Calculated properties

According to r2SCAN meta-GGA, OsAlSrO5 (C2/c) has a valence-band separation Ev1 − Ev2 within the VBM spin channel of 0.00 eV. According to r2SCAN meta-GGA, Pd12Ni3Fe (P4/mmm) has a first-neighbor distance r(Ni–Pd) of 2.70 Å, a Pd–Pd nearest-neighbor distance of 2.70 Å and a first-neighbor distance r(Fe–Pd) of 2.71 Å. At the r2SCAN meta-GGA level, PuLiN2 (I41/amd) shows a volume magnetization μ0M of 0.68 T and an electron spin polarisation at εF of 100 %. At the r2SCAN meta-GGA level, PdNi2Y6 (Immm) shows a Drude plasma energy ħΩ_p of 1.53 eV, a Fermi velocity vF (rms) of 1.65 ×10⁵ m/s, a λ × ρ0 of 38.3 ×10⁻¹⁶ Ω m², a lowest free-carrier plasma energy of 1.30 eV, a highest plasma frequency ωp in any direction of 1.66 eV and a product of resistivity and electron mean free path along the most favourable axis of 32.4 ×10⁻¹⁶ Ω m².